{"compound": "perovskite cell of 8 SrTiO3 units with co-substitution of 2 Sr by Ca and 2 Ti by Zr", "system": "1 SQS cell, stress = 0", "method": "PBEsol", "remark": "not checked against measurements; the perovskite cell's tilts and polarity may come from its cation order", "energy relative to 0.75 perovskite SrTiO3 + 0.25 perovskite CaZrO3 [meV per formula unit]": 101.7}